DFT results

* Ca₂LaNbO₆ (Pc), Se incorporated on the O sublattice (SeO) (site 6 of 6), on 1 of 24 sublattice sites: GW (G₀W₀@r2SCAN) computed maximum gap around the Fermi energy 5.016 eV, computed E_LUMO − E_HOMO 5.016 eV
* MgInAl (P4/nmm), (100) surface, 10.8 Å film: r2SCAN work function φ 3.9 eV
* HfAuAl (P31m): HSE06 DOS within ~0.4 eV of E_F 0.311 states/eV per atom
* Mo₃S₅Se (P3m1), Ta incorporated on the Mo sublattice (TaMo) (site 2 of 3), on 1 of 12 sublattice sites: r2SCAN+rVV10 a-axis length 3.216 angstrom, c 18.49 angstrom, average distance from the dopant site to its 6 nearest neighbors 2.433 angstrom, ΔV_atom/V_atom -0.205 %